the (1 1 0) cubic Ti3Ru surface (#225) (8.8 Å thick film) was studied in HSE, where its average DOS within approximately ±0.2 eV of the Fermi level equals 0.474 states/eV per atom, its spin polarisation of the electronic states near the Fermi level equals 22.28 % and its largest atomic spin magnetic moment equals 1.433 μ_B. Within r2SCAN+rVV10, a sheet of monoclinic HfCrS2Te2 (#10) (1L nanosheet) is found to have an average DOS within approximately ±0.2 eV of the Fermi level of 0.317 states/eV per atom, a spin polarisation of the electronic states near the Fermi level of 51.78 % and a largest atomic spin magnetic moment of 2.941 μ_B. the (1 1 1) cubic Rh3Sn surface (#221) (11.3 Å thick film) was studied in HSE, where its average DOS within approximately ±0.2 eV of the Fermi level equals 0.480 states/eV per atom. Within HSE12s, the (001) surface of BaSr2Pd (Cmcm) (15.5 Å film) is found to have an average DOS within approximately ±0.2 eV of the Fermi level of 0.647 states/eV per atom. The (110) surface of Sc4ZrRu5 (P4/mmm) (6.8 Å film) was studied in v2-sregTM, where its average DOS within approximately ±0.2 eV of the Fermi level equals 1.102 states/eV per atom. Within rMS-RPBEl, a (100) film of Zr2Ni2Sb (~10 Å thick, indexed on the ordered crystal's axes, outermost Ni replaced by Au) is found to have an average DOS within approximately ±0.2 eV of the Fermi level of 0.600 states/eV per atom. The (001) surface of CaPd4P2 (P42/mnm) (5.5 Å film) was studied in r²SCAN (remark: doubtful), where its average DOS within approximately ±0.2 eV of the Fermi level equals 0.740 states/eV per atom. tetragonal Zr2PdZn2 (#127) was studied in HSE, where its average DOS within approximately ±0.2 eV of the Fermi level equals 0.535 states/eV per atom. the (11-20) hexagonal BaAuO2 surface (#194) (8.4 Å thick film) was studied in GGA-PBEsol (remark: doubtful: a missing or small moment may come from starting with too little spin, or none), where its average DOS within approximately ±0.2 eV of the Fermi level equals 1.563 states/eV per atom. Within DFT-LDA, the (110) surface of Mo4Cr5 (I4/mmm) (18.9 Å film) is found to have an average DOS within approximately ±0.2 eV of the Fermi level of 0.894 states/eV per atom. Within vdW-DF-cx, the (1 1 0) orthorhombic PtAuAg2 surface (#25) (4.6 Å thick film) is found to have an average DOS within approximately ±0.2 eV of the Fermi level of 0.482 states/eV per atom. The (10-10) surface of Ba2Al (P-62m) (22.7 Å film) was studied in HSE03, where its average DOS within approximately ±0.2 eV of the Fermi level equals 0.982 states/eV per atom. Within vdW-DF3-opt2, monoclinic VNiGe (#11) is found to have an average DOS within approximately ±0.2 eV of the Fermi level of 0.591 states/eV per atom. Within GGA-PBEsol, the (10-10) β-niobium subcarbide surface (20.2 Å thick film) is found to have an average DOS within approximately ±0.2 eV of the Fermi level of 0.533 states/eV per atom. Within PBEsol+SOC, rhombohedral BaIrNiCu (#160) is found to have an average DOS within approximately ±0.2 eV of the Fermi level of 0.719 states/eV per atom. Within r2SCAN+D3(BJ)-ATM, the (0 0 1) orthorhombic Ti5Ir6Zn surface (#71) (6.2 Å thick film) is found to have an average DOS within approximately ±0.2 eV of the Fermi level of 0.888 states/eV per atom. the (1 1 0) tetragonal Zr2NbPd surface (#123) (9.5 Å thick film) was studied in GGA-PBEsol, where its average DOS within approximately ±0.2 eV of the Fermi level equals 1.276 states/eV per atom. A (10-10) film of La3Bi2Se (around 12 Å in thickness, indices relative to the ordered structure's axes) was studied in optPBE-vdW, where its average DOS within approximately ±0.2 eV of the Fermi level equals 0.817 states/eV per atom. Hf2PdSi2 (C2/m) was studied in r²SCAN, where its average DOS within approximately ±0.2 eV of the Fermi level equals 0.374 states/eV per atom. Within HSE12s+SOC, the (1 1 0) tetragonal LaSc2Al3 surface (#123) (4.9 Å thick film) is found to have an average DOS within approximately ±0.2 eV of the Fermi level of 0.570 states/eV per atom. the (1 1 0) tetragonal Sr2PdAg surface (#123) (10.6 Å thick film) was studied in GGA-PBEsol (remark: doubtful), where its average DOS within approximately ±0.2 eV of the Fermi level equals 0.539 states/eV per atom. Within HSE, the (10-10) trigonal Fe2Co2PtNi surface (#164) (7.0 Å thick film) (remark: doubtful: the cells may differ in a second way, such as a distortion that only some of them made, so their differences needn't come from the stated change) is found to have an average DOS within approximately ±0.2 eV of the Fermi level of 0.368 states/eV per atom, a spin polarisation of the electronic states near the Fermi level of -23.38 % and a largest atomic spin magnetic moment of 3.406 μ_B. tetragonal Ag2Cu3 (#139) was studied in vdW-DF-cx, where its average DOS within approximately ±0.2 eV of the Fermi level equals 0.288 states/eV per atom. the (0 1 0) orthorhombic La3Zn2Sn2 surface (#71) (9.0 Å thick film) was studied in HSE, where its average DOS within approximately ±0.2 eV of the Fermi level equals 0.724 states/eV per atom. A (100) film of MgRh2Zn2 (~14 Å thick, indexed on the ordered crystal's axes, outermost Zn replaced by In) was studied in r²SCAN, where its average DOS within approximately ±0.2 eV of the Fermi level equals 0.369 states/eV per atom. BaTeSe (Imm2) was studied in r²SCAN, where its average DOS within approximately ±0.2 eV of the Fermi level equals 0.195 states/eV per atom. the (10-10) hexagonal Ti3Ir2Zn3 surface (#189) (6.0 Å thick film) was studied in HSE, where its average DOS within approximately ±0.2 eV of the Fermi level equals 0.520 states/eV per atom. Within HSE, the (10-10) surface of ScPtNiGa (P63mc) (14.4 Å film) is found to have an average DOS within approximately ±0.2 eV of the Fermi level of 0.468 states/eV per atom. the (1 0 0) orthorhombic V2Ni3 surface (#63) (19.0 Å thick film) was studied in HSE, where its average DOS within approximately ±0.2 eV of the Fermi level equals 0.390 states/eV per atom, its spin polarisation of the electronic states near the Fermi level equals 10.16 % and its largest atomic spin magnetic moment equals 1.473 μ_B. the (1 1 0) tetragonal PtCu4 surface (#139) (3.9 Å thick film) was studied in GGA-PBEsol (remark: doubtful), where its average DOS within approximately ±0.2 eV of the Fermi level equals 0.501 states/eV per atom. Within HSEsol, the (1 0 0) tetragonal MgNb2Ir2 surface (#127) (11.5 Å thick film) is found to have an average DOS within approximately ±0.2 eV of the Fermi level of 0.646 states/eV per atom. Within r2SCAN+rVV10, the (0 1 0) monoclinic Sr2Ag2Ga surface (#15) (12.1 Å thick film) is found to have an average DOS within approximately ±0.2 eV of the Fermi level of 0.665 states/eV per atom.